Simulation summary

PBEsol gives Na2LaSbTeS3 (Pm) a calculated bandgap of 1.35 eV.
r2SCAN predicts that LaSiO3F (P-62m) has a calculated bandgap of 4.17 eV.